Calculated properties

formula, case, theory, remark, "electron affinity E_vac − E_C (bulk E_C, surface with positive bound polarization charge) [eV]", E_vac − E_CBM(bulk) at the negative polar face [eV]
Pca2_1 Hf0.5Zr0.5O2 (001) slab in vacuum (8 cation layers), "polar axis [001], Hf planes alternating with Zr planes, 1×2 cell, 1 × (O²⁻ adsorbed on the + face, O²⁻ removed from the − face) per 53 Å² cell", r2SCAN+rVV10, not checked against measurements; the k-mesh can miss a band edge, 2.91, 3.32
a free-standing (111) film of 5 cation layers cut from polar orthorhombic (Pca21) ZrO2, "polar axis c, with 1 HF taken up on each face per 46 Å² cell", one-shot HSE06 on r2SCAN+rVV10 orbitals and geometries, not checked against measurements; it may have no barrier to the lower form; sensitive to the arrangement of H; only metastable; the k-mesh can miss a band edge, 2.22, 3.70